Calculated properties

RPBE//rev-vdW-DF2 gives the elementary step CH3C* + O* → CH2C* + OH* on Pt(111) (remark: not checked against measurements) a reaction energy at infinite separation of the adsorbed species of 0.49 eV.

rev-vdW-DF2 gives the reaction CHCHCHCCH* → CHCHCH* + CHC* on Si-terminated TaSi2(10-12) (remark: not checked against measurements) a reaction energy at infinite separation of the adsorbed species of -0.77 eV.